First-principles data

r2SCAN meta-GGA gives Sc$_{4}$NiIr$_{3}$ (I4/mmm) a states at the Fermi level of 0.40 per eV per atom.
r2SCAN meta-GGA predicts that V$_{3}$CSe$_{3}$ (P2$_{1}$/m) has a states at the Fermi level of 0.28 per eV per atom.
r2SCAN meta-GGA gives Mg$_{3}$RuAg$_{2}$In$_{3}$ (P$\bar{6}$2m) a states at the Fermi level of 0.42 per eV per atom.
r2SCAN meta-GGA predicts that Co2RuGaC (P4/mmm) has a states at the Fermi level of 0.33 per eV per atom.
r2SCAN meta-GGA predicts that Sc$_{2}$MgZr$_{3}$ (Cmcm) has a states at the Fermi level of 0.95 per eV per atom.
r2SCAN meta-GGA predicts that Dy$_{2}$PtAl$_{6}$Si$_{4}$ (R$\bar{3}$m) has a states at the Fermi level of 0.21 per eV per atom.
r2SCAN meta-GGA predicts that Zr$_{4}$NiZn$_{3}$ (P4/mmm) has a states at the Fermi level of 0.48 per eV per atom.
r2SCAN meta-GGA predicts that Ni$_{5}$GaS (P4/mmm) has a states at the Fermi level of 0.55 per eV per atom.
r2SCAN meta-GGA gives YSc5Pt6 (Cmmm) a states at the Fermi level of 0.54 per eV per atom.
r²SCAN+rVV10 predicts that Au$_{3}$In$_{2}$Bi$_{2}$ (C2/m) has a states at the Fermi level of 0.37 per eV per atom.
r2SCAN meta-GGA predicts that Mg6Ag2Zn (Immm) has a states at the Fermi level of 0.29 per eV per atom.
r2SCAN meta-GGA gives MgPd$_{6}$Pt (Fm$\bar{3}$m) a states at the Fermi level of 1.35 per eV per atom.